Calculations on Co3Ru3Ge2Si (P-62m, No. 189) with r²SCAN (remark: doubtful: the cell and its end members may not have kept one structure) yield an energy of mixing from Ru6Ge2Si and Co6Ge2Si in the P-62m structure of -51.63 meV/atom.